First-principles data

1. Mo1 Te4 V1 in P-6m2, fixed WMoTe4 cell: rev-vdW-DF2 mean nearest-neighbor separation 2.715 angstrom, average V-site bond length (6 nearest neighbors) 2.697 angstrom
2. Mg2TiSiO6 in R3, -3% uniaxial strain along [1-100], other dimensions held: PBE mean nearest-neighbor separation 1.850 angstrom, shortest Mg–neighbor distance in the first coordination shell 2.006 angstrom, maximum first-shell Mg–neighbour separation r_max 2.185 angstrom
3. Lu1 O3 Sc1 in P3m1, (0001) in-plane biaxial strain of +2.4%, no out-of-plane cell relaxation: PBEsol mean nearest-neighbor separation 2.165 angstrom, shortest O–neighbor distance in the first coordination shell 2.083 angstrom, maximum first-shell O–neighbour separation r_max 2.850 angstrom
4. Ga6 S1 Se2 Te3, freestanding sheet, uniaxially strained by +1.5% along a shortest lattice vector: PBE mean nearest-neighbor separation 2.519 angstrom, thickness t measured between outermost atomic centres 4.934 angstrom, shortest Te–neighbor distance in the first coordination shell 2.656 angstrom, maximum first-shell Te–neighbour separation r_max 2.664 angstrom, in-plane transverse strain -0.302 %
5. Cs1 I3 Mn1 in P63/mmc, shear strain of +2.4% between the [1-100] and [0001] directions: PBE mean nearest-neighbor separation 3.162 angstrom, shortest Cs–neighbor distance in the first coordination shell 4.183 angstrom, maximum first-shell Cs–neighbour separation r_max 4.387 angstrom
6. C2 Si1 Ti1 in P63mc, (0001) in-plane biaxial strain of +3%, no out-of-plane cell relaxation: PBEsol mean nearest-neighbor separation 1.959 angstrom, shortest C–neighbor distance in the first coordination shell 1.920 angstrom, maximum first-shell C–neighbour separation r_max 2.079 angstrom
7. Ge4 W1 Zr1 in P2, (001) in-plane biaxial strain of +1.5%, no out-of-plane cell relaxation: PBE mean nearest-neighbor separation 2.702 angstrom, shortest W–neighbor distance in the first coordination shell 2.687 angstrom, maximum first-shell W–neighbour separation r_max 2.973 angstrom
8. Li2TaNbO6 in R-3, +2% biaxial strain in the (0001) plane, other dimensions held: PBEsol mean nearest-neighbor separation 2.007 angstrom, shortest Ta–neighbor distance in the first coordination shell 1.994 angstrom, maximum first-shell Ta–neighbour separation r_max 1.994 angstrom
9. Ge1 S3 Sn4 Te2 in R3m, (0001) in-plane biaxial strain of +1%, no out-of-plane cell relaxation: PBE mean nearest-neighbor separation 2.903 angstrom, shortest S–neighbor distance in the first coordination shell 2.737 angstrom, maximum first-shell S–neighbour separation r_max 3.111 angstrom
10. TiVS4 in P-3m1, -2.4% biaxial strain in the (0001) plane, other dimensions held: PBE+D3(BJ) mean nearest-neighbor separation 2.355 angstrom, shortest Ti–neighbor distance in the first coordination shell 2.372 angstrom, maximum first-shell Ti–neighbour separation r_max 2.372 angstrom
11. zinc blende NiN: PBEsol mean nearest-neighbor separation 1.847 angstrom, a-axis length 4.265 angstrom, average Ni-site bond length (4 nearest neighbors) 1.847 angstrom
12. SiGe in P3m1, +3.6% uniaxial strain along [11-20], other dimensions held: PBEsol mean nearest-neighbor separation 2.400 angstrom, shortest Ge–neighbor distance in the first coordination shell 2.416 angstrom, maximum first-shell Ge–neighbour separation r_max 2.487 angstrom
13. Sc2InAlO6 in Cm, on the lattice of Sc2GaAlO6: PBEsol mean nearest-neighbor separation 1.959 angstrom, average In-site bond length (4 nearest neighbors) 2.052 angstrom
14. Hf5 N7 Zr2 in C2/m, (010) in-plane biaxial strain of +2%, no out-of-plane cell relaxation: PBE mean nearest-neighbor separation 2.288 angstrom, shortest Hf–neighbor distance in the first coordination shell 2.266 angstrom, maximum first-shell Hf–neighbour separation r_max 2.347 angstrom
15. Ge1 O6 Sr2 Zr1 in Fm-3m, fixed Sr2ZrSnO6 cell: PBEsol mean nearest-neighbor separation 2.168 angstrom, average Ge-site bond length (6 nearest neighbors) 1.967 angstrom
16. Co3InPbS2 in R-3m, -4.5% biaxial strain in the (0001) plane, other dimensions held: PBEsol mean nearest-neighbor separation 2.259 angstrom, shortest Co–neighbor distance in the first coordination shell 2.121 angstrom, maximum first-shell Co–neighbour separation r_max 2.121 angstrom